Computed values

Compound & Space group & System & Theory & Result \\
\hline
Li$_{2}$BaMg$_{2}$GeTe$_{2}$ & R$\bar{3}$m & - & r²SCAN+rVV10 & magnetic moment 0.00 μB per atom \\
BiZnO$_{2}$Cl & P2$_{1}$/m & - & r²SCAN+rVV10 & shear modulus 22 GPa; Young's modulus 56 GPa \\
WTeSe(10$\bar{1}$0) & P31c & - & r²SCAN+rVV10 & surface energy 1.09 J/m² \\
NiMnSn$_{2}$O$_{6}$ & R$\bar{3}$ & element: Mn & PBEsol+U+V (U and V by linear response) & largest moment of an atom by PBEsol+U+V 4.20 μB \\